DFT results

crystal, functional, remark, energy of the proposed path's top above the separately adsorbed reactants [eV]
Langmuir–Hinshelwood reaction NH3* + F* → NH2* + HF* on the Si termination of IrSi(011) (axis convention b < a < c), r²SCAN+rVV10//rev-vdW-DF2, the same calculation in rev-vdW-DF2 missed its lab check; no saddle was found on the path; the top lies below the separated reactants or products, 1.71